Computed values

Sn on Ga's site near the interface of amorphous Al2O3 on β-Ga2O3(-201) (7.0 Å into the β-Ga2O3 from interface 1) was studied in r2SCAN meta-GGA (remark: one site in one model; shallow levels aren't counted), where its stable charge across the gap of β-Ga2O3 equals 1 e.